First-principles data

CuRh5Mn2B2 in P4/mbm, #127; r²SCAN; average Bader volume per Mn atom: 10.8 Å^3; average Bader volume per Rh atom: 15.5 Å^3; average Bader volume per Cu atom: 10.9 Å^3; average Bader volume per B atom: 6.5 Å^3
PdCaF4 in I4/mcm, #140; r²SCAN; average Bader volume per Ca atom: 11.5 Å^3; average Bader volume per Pd atom: 16.4 Å^3; average Bader volume per F atom: 13.1 Å^3
AlLiRb2As2 in Ibam, #72; r2SCAN+rVV10; average Bader volume per Rb atom: 29.2 Å^3; average Bader volume per Li atom: 4.0 Å^3; average Bader volume per Al atom: 7.7 Å^3; average Bader volume per As atom: 43.9 Å^3
Sn2ZnAu6 in Cmmm, #65; r²SCAN; average Bader volume per Au atom: 21.6 Å^3; average Bader volume per Zn atom: 11.9 Å^3; average Bader volume per Sn atom: 19.2 Å^3
Zn3Ho in Pnma, #62; r²SCAN; average Bader volume per Ho atom: 16.9 Å^3; average Bader volume per Zn atom: 18.0 Å^3
Rh6LaSi4 in P-6m2, #187; r²SCAN; average Bader volume per La atom: 18.9 Å^3; average Bader volume per Rh atom: 16.5 Å^3; average Bader volume per Si atom: 11.1 Å^3
Ga8Pd2Co3 in Cmmm, #65; r²SCAN; average Bader volume per Co atom: 12.9 Å^3; average Bader volume per Pd atom: 19.6 Å^3; average Bader volume per Ga atom: 14.3 Å^3
BaMnVF7 in C2/c; r2SCAN+U; average Bader volume per Ba atom: 23.7 Å^3; average Bader volume per Mn atom: 9.6 Å^3; average Bader volume per V atom: 8.0 Å^3; average Bader volume per F atom: 13.1 Å^3